monoclinic PtTaS4 [C2/m, #12] by PBE+D3(BJ) => V/N 19.1 Å^3/atom